Q: What does DFT-PBEsol give for a (101)-oriented ordered Hf₂Ge₀.₅Si₀.₅ surface in P4/mcc (8.1 Å film)?
A: The work function φ is 3.60 eV.